{"compound": "CaF2", "space_group": "Fm-3m", "system": "-1% uniaxial strain along [111]", "method": "DD-r²SCANH", "theoretical VBM–CBM gap [eV]": 12.72, "measured": "unstrained CaF2 (Fm-3m): band gap 12.2 eV"}